Calculated properties

| compound | symmetry | experiment | method | remark | net magnetic moment μ [μ_B/atom] |
|---|---|---|---|---|---|
| hexagonal KB₃C₂N₂ | P6̄ | - | r2SCAN+rVV10 | - | 0.0 |
| orthorhombic Ca₄Sc₇ZrO₁₆ | Pmc2₁ | - | r2SCAN meta-GGA | - | 0.0 |
| monoclinic Bi₄O₅F₂ | P2₁ | - | r2SCAN meta-GGA | - | 0.0 |
| orthorhombic Ga₂ZrO₅ | Cmcm | - | r2SCAN meta-GGA | - | 0.0 |
| Ti3Cd2Al | P4mm | - | r2SCAN meta-GGA | the magnetic order is undecided | 0.0 |
| pyrochlore Mn₂In₂O₇ | - | - | r2SCAN+U | - | 0.5 |
| monoclinic NbMo₃Co₄Si₄ | Pm | - | r2SCAN meta-GGA | the magnetic order is undecided | 0.2 |
| orthorhombic SrY₂ZrN₄ | Cmmm | - | r2SCAN meta-GGA | - | 0.0 |
| cubic Co₂FeAl | Fm3̄m | saturation moment per atom 1.23 μB (L2_1) | r2SCAN meta-GGA | - | 1.3 |
| In2Si2O7 | C2/m | - | HSE06 hybrid DFT | - | 0.0 |
| orthorhombic Sr₂Ca(SO₄)F₄ | Pmma | - | HSE06 hybrid DFT | - | 0.0 |
| tetragonal NH₄AgMg₂F₆ | I4̄2m | - | HSE06 hybrid DFT | - | 0.0 |
| monoclinic V₃O₇ (trivanadium heptoxide) | P2₁/c | - | r2SCAN+U | - | 0.1 |
| PdCu4ZnSb | P4/nmm | - | r2SCAN meta-GGA | - | 0.0 |
| trigonal ZrCu₂As₂ | P3̄m1 | - | r2SCAN meta-GGA | - | 0.0 |
| triclinic TlPbCdIn₅(OH)₁₆F₈ | P1̄ | - | HSE06+D3 | - | 0.0 |